DFT results

compound & symmetry & functional & remark & highest optical phonon frequency at Γ [cm⁻¹] \\
\hline
Ca2CoSbO6 & P21/c & r2SCAN+U & without LO-TO splitting & 720 \\
SrPtTeO6 & P312, #149 & DFT (r2SCAN) & without LO-TO splitting & 676 \\
LaAlV2O8 & P-3m1, #164 & DFT (r2SCAN) & has imaginary modes; without LO-TO splitting & 979 \\
Cu3AsO4 & P-43m, #215 & DFT (r2SCAN) & has imaginary modes; without LO-TO splitting & 706 \\
Ca5As3F & I4/mcm, #140 & DFT (r2SCAN) & without LO-TO splitting & 343 \\
AgCoF4 & Cmmm, #65 & r2SCAN+U & has imaginary modes; without LO-TO splitting & 560 \\
A15 V3Pt & Pm-3n & DFT (r2SCAN) & without LO-TO splitting & 298 \\
BaNdMn2O5 & P4/mmm, #123 & r2SCAN+U & has imaginary modes; without LO-TO splitting & 542 \\
NaCoF3 & Pnma, #62 & r2SCAN+U & without LO-TO splitting & 503 \\
Ba2AuN & R-3m, #166 & r2SCAN+rVV10 & without LO-TO splitting & 344 \\
LuBiO4 & P2/c & DFT (r2SCAN) & without LO-TO splitting & 653 \\
potassium metatitanate & Cmcm, #63 & DFT (r2SCAN) & without LO-TO splitting & 818 \\